Task: estimate the r2SCAN+U result for Ga₂MgO₆V [P1].
Answer: NN V–O separation 1.79 angstrom, NN Ga–O separation 1.89 angstrom and NN Mg–O separation 2.01 angstrom

Q: What does r2SCAN+rVV10 give for C13H14N2O2 [P-1]?
A: The energy above the convex hull is 161 meV per atom, the cohesion energy is 4.97 eV per atom and the mass density is 1.39 g cm⁻³.

Q: What does DFT (r2SCAN) give for GeIrNi [Pnma]?
A: The m(Ni) is 0.28 Bohr magnetons and the m(Ir) is 0.09 Bohr magnetons.

Task: estimate the r2SCAN+U result for AcCu₃F₁₂Li₄ [Im-3].
Answer: g(EF) 0.76 per eV per atom